| Compound | Symmetry | Case | Theory | Result |
|---|---|---|---|---|
| magnesium sulphide | P63mc | - | PBEsol | lowest zone-center optical phonon frequency (negative if imaginary) 59.65 1/cm |
| rutile germania | P42/mnm | input structure in space group 58, Pnnm | PBE | lowest zone-center optical phonon frequency (negative if imaginary) 151.6 1/cm |
| Zr2Ge2TeO | P4mm | - | PBE | lowest zone-center optical phonon frequency (negative if imaginary) -191.1 1/cm |
| MgZnO2 | P4/mmm | - | PBEsol | lowest zone-center optical phonon frequency (negative if imaginary) 185.3 1/cm; one-third of the trace of the high-frequency dielectric tensor 4.275; isotropically averaged refractive index n(λ → ∞) 2.068; refractive index difference n_e − n_o 0.002 |
| hexagonal gadolinia | P-3m1 | - | MACE-MPA-0+D3(BJ) (machine-learned potential) | lowest zone-center optical phonon frequency (negative if imaginary) 96.23 1/cm |
| Cd3H4O5 | P-3m1 | - | MACE-MPA-0+D3(BJ) (machine-learned potential) | lowest zone-center optical phonon frequency (negative if imaginary) 15.13 1/cm |
| ZnAgZrC2 | I-4m2 | at a pressure of 6 GPa | LDA | lowest zone-center optical phonon frequency (negative if imaginary) -52.38 1/cm |
| SnGe3 | P3m1 | - | LDA | lowest zone-center optical phonon frequency (negative if imaginary) 41.58 1/cm |
| SnSi9 | I-4m2 | +1% uniaxial strain along [001] | PET-MAD-S 1.6 (machine-learned potential) | lowest zone-center optical phonon frequency (negative if imaginary) 79.24 1/cm |
| hexagonal barium chloride | - | -2% uniaxial deformation along [0001] | PBEsol | lowest zone-center optical phonon frequency (negative if imaginary) 47.88 1/cm; one-third of the trace of the high-frequency dielectric tensor 3.413 |
| Al2CuNi | Imm2 | - | PET-OMat-S (machine-learned potential) | lowest zone-center optical phonon frequency (negative if imaginary) 135.8 1/cm |
| WHfN2 | P-6 | - | SevenNet-l3i5 (machine-learned potential) | lowest zone-center optical phonon frequency (negative if imaginary) 67.69 1/cm |
| brucite-type H2NiO2 | - | (0001) biaxial strain, ε = +1.5% | vdW-DF-C09 | lowest zone-center optical phonon frequency (negative if imaginary) 329.9 1/cm |
| LaScAl2O6 | R32 | - | PBE | lowest zone-center optical phonon frequency (negative if imaginary) -200.9 1/cm; one-third of the trace of the high-frequency dielectric tensor 4.688; isotropically averaged refractive index n(λ → ∞) 2.165; refractive index difference n_e − n_o -0.046 |
| Zn2Ta | Fd-3m | - | PBE | lowest zone-center optical phonon frequency (negative if imaginary) 91.57 1/cm |
| MoSi2 | P6222 | on the lattice of CrSi2 | PBEsol | lowest zone-center optical phonon frequency (negative if imaginary) 203.6 1/cm |